{"compound": "reaction Ir(CH2CHCHCH2)(Cp)* → Ir(CH2CHCCH2)(Cp)* + H* on Ir(111) precovered with 1.9 (Cp) per nm²", "system": "lateral cell area: 1.61 nm²", "method": "rev-vdW-DF2", "remark": "this method missed its lab check on clean surfaces' barriers; the layer has a lower arrangement that the search missed; it binds differently on the clean surface", "ETS(covered) − ETS(clean), both relative to the gas phase [eV]": 0.16}
{"compound": "CH3OH* + F* → CH3O* + HF* on Ru(0001) (11.8 F/nm² precoverage)", "system": "lateral cell area: 1.02 nm²", "method": "r2SCAN+rVV10//rev-vdW-DF2", "remark": "the same calculation in rev-vdW-DF2 missed its lab check on clean surfaces' barriers; only an estimate, as no saddle converged; it binds differently on the clean surface", "ETS(covered) − ETS(clean), both relative to the gas phase [eV]": 1.00}